trigonal V$_{2}$GaBiO$_{8}$ (P$\bar{3}$m1) by r2SCAN => electron mass m* in the basal (ab) plane 1.4 mₑ
Be2(BO3)F (R-3c) by r2SCAN => electron mass m* in the basal (ab) plane 0.70 mₑ, effective electron mass in the c direction 0.49 mₑ
triclinic FeTiP$_{2}$O$_{8}$ (P1) by r2SCAN+U => electron mass 5° off the [111] direction 28 mₑ
triclinic C$_{11}$H$_{11}$IN$_{2}$O$_{2}$ (P$\bar{1}$) by r2SCAN+rVV10 => electron m* at 15° relative to the a axis 3.4 mₑ, electron mass 12° off the [01$\bar{1}$] direction 6.5 mₑ, electron mass 18° off the [1$\bar{1}$$\bar{1}$] direction 29 mₑ
KNa5Bi2 (P3m1) by r2SCAN+rVV10 => electron mass m* in the basal (ab) plane 0.056 mₑ, effective electron mass in the c direction 0.087 mₑ
orthorhombic AlSc$_{3}$Se$_{6}$ (Cmc2$_{1}$) by r2SCAN => m$_{e}$* along a 0.49 mₑ, electron effective mass along the b axis 2.0 mₑ, effective electron mass in the c direction 3.0 mₑ
C26H31NO3 (P1) by r2SCAN+rVV10 => electron m* at 2° relative to the a axis 1.8 mₑ, electron mass 15° off the [01$\bar{1}$] direction 24 mₑ, electron mass 10° off the [011] direction 46 mₑ
monoclinic AmRa$_{2}$K$_{3}$O$_{6}$ (C2/m) by r2SCAN => electron mass 12° off the [101] direction 3.3 mₑ, electron mass 11° off the [10$\bar{1}$] direction 4.4 mₑ, electron effective mass along the b axis 7.9 mₑ
Li4TmY3Te8 (R-3m) by r2SCAN+rVV10 => electron mass m* in the basal (ab) plane 0.41 mₑ, effective electron mass in the c direction 0.54 mₑ
rhombohedral V$_{6}$BaCs$_{4}$O$_{18}$ (R3c) by r2SCAN => electron mass m* in the basal (ab) plane 7.6 mₑ, effective electron mass in the c direction 6.2 mₑ
monoclinic DyLa$_{2}$K$_{3}$Te$_{6}$ (C2/m) by r2SCAN+rVV10 => effective electron mass at 2° to the ab-plane normal 0.70 mₑ, electron mass transverse to that direction 0.51 mₑ
monoclinic UCu$_{2}$Rb$_{2}$S$_{4}$ (C2/m) by r2SCAN => electron effective mass along the b axis 5.3 mₑ
monoclinic NaAlS$_{2}$O$_{8}$ (C2/m) by r2SCAN => electron effective mass along the b axis 0.48 mₑ, conduction-band effective mass 13° off the bc-plane normal 0.57 mₑ, electron m* at 13° relative to the c axis 0.58 mₑ
orthorhombic K$_{2}$Se$_{5}$ (P2$_{1}$2$_{1}$2$_{1}$) by r2SCAN+rVV10 => effective electron mass in the c direction 0.54 mₑ, m$_{e}$* along a 1.3 mₑ, electron effective mass along the b axis 1.4 mₑ
SrYAuTe3 (P21/m) by r2SCAN+rVV10 => conduction-band effective mass 7° off the bc-plane normal 0.23 mₑ, electron effective mass along the b axis 0.32 mₑ, electron m* at 7° relative to the c axis 1.4 mₑ
CsCdP (P4/nmm) by r2SCAN+rVV10 => electron mass m* in the basal (ab) plane 0.21 mₑ, effective electron mass in the c direction 1.2 mₑ
orthorhombic MgLi$_{2}$GeO$_{4}$ (Pmn2$_{1}$) by r2SCAN => m$_{e}$* along a 0.43 mₑ, effective electron mass in the c direction 0.46 mₑ, electron effective mass along the b axis 0.48 mₑ
trigonal HgKCsF$_{6}$ (P3m1) by r2SCAN => electron mass m* in the basal (ab) plane 8.2 mₑ
trigonal NaKSeO$_{3}$ (P$\bar{3}$m1) by r2SCAN => electron mass m* in the basal (ab) plane 1.2 mₑ, effective electron mass in the c direction 1.4 mₑ
orthorhombic Os$_{2}$PbO$_{2}$Cl$_{6}$ (Immm) by r2SCAN+rVV10 => m$_{e}$* along a 0.12 mₑ, effective electron mass in the c direction 39 mₑ, electron effective mass along the b axis 48 mₑ
orthorhombic InCuCeS$_{3}$ (Cmcm) by r2SCAN => m$_{e}$* along a 12 mₑ, effective electron mass in the c direction 32 mₑ
monoclinic Mg$_{2}$Na$_{3}$SbS$_{6}$ (C2/m) by r2SCAN => conduction-band effective mass 8° off the bc-plane normal 0.72 mₑ, electron effective mass along the b axis 1.1 mₑ, electron m* at 8° relative to the c axis 2.1 mₑ
orthorhombic BNH$_{2}$F$_{2}$ (Cmc2$_{1}$) by r2SCAN+rVV10 => m$_{e}$* along a 0.54 mₑ, electron effective mass along the b axis 0.61 mₑ, effective electron mass in the c direction 0.73 mₑ
rhombohedral Ba$_{7}$IrB$_{6}$O$_{18}$ (R$\bar{3}$) by r2SCAN => electron mass m* in the basal (ab) plane 26 mₑ, effective electron mass in the c direction 39 mₑ